Computed values

[HSE06] SiO2 on Si3N4, added Br atom (bonded to 1 Si at 2.20 Å; 3.1 Å into the amorphous Si3N4 from the interface) at a Si dangling bond (backed by three N) with added Br (charge 0; 2.6 Å into the amorphous Si3N4 from the interface) in a stack (remark: one small model of the interface): q_Br (IAO, ground state) = -0.19 e